DFT results

| formula | space group | method | result |
|---|---|---|---|
| orthorhombic SiSeS | No. 24 | HSE06 | magnetic moment 0.0 μB per atom |
| tetragonal MnPd₂Zn | No. 139 | r2SCAN | rms electron velocity at the Fermi level 6.70 10⁵ m/s |